Computed values

Formula; Space group; Case; Theory; Remark; Isotropic ⁶⁹Ga hyperfine coupling a [MHz]; Axial ⁶⁹Ga hyperfine coupling b (A∥ = a + 2b) [MHz]
wurtzite GaN; P63mc; Ga on N's site, charge +1, spin 3/2, about C3v symmetry, nucleus: Ga with 3 N at 1.92 Å and 1 Ga at 2.33 Å, 2.33 Å from the atom with the most spin, mean of 3 alike; DD-PBE0 on HSE06 geometries; the isotropic part lacks core polarization; 114; 24.8
β-Ga2O3; C2/m; Cr on Ga's site, charge 0, spin 3/2, on the Ga site with 6 O at a mean 2.00 Å, about Cs symmetry, nucleus: Ga with 4 O at 1.83 to 1.86 Å, 3.3 Å from the atom with the most spin; PBEsol on HSE06 geometries; the isotropic part lacks core polarization; 13.8; 0.81